Computed values

r2SCAN meta-GGA gives O-deficient site (V_O) with added H close to the a-SiO2/a-InGaZnO4 interface (5.6 angstroms inside the SiO2 (amorphous) from interface 2) (remark: one site in one model; the passivant doesn't stay bonded at the defect; not checked against measurements) an E_bind of H (isolated-atom reference, positive = stable against loss of the atom), EF at the amorphous InGaZnO4 VBM of 2.94 eV and a binding energy with respect to atomic H (positive = exothermic binding) at EF = EV + Eg/2 of amorphous InGaZnO4 of 2.19 eV.
HISS gives a near-interface Si vacancy with added H at HfO2 on Si(001) (at a depth of 3.1 Å in Si, measured from interface 1 between its upper (001) face and HfO2) (remark: one site in one model; includes a wider rearrangement of the stack; its rebonding leaves an atom further out short of a bond; the passivant doesn't stay bonded at the defect; its depth differs with its charge; not checked against measurements) a binding energy relative to an isolated H atom with the Fermi level at the Si valence band maximum (positive = bound) of 3.63 eV and a H binding energy with respect to the isolated atom, Fermi energy at the centre of the Si band gap (positive if binding is favourable) of 2.92 eV.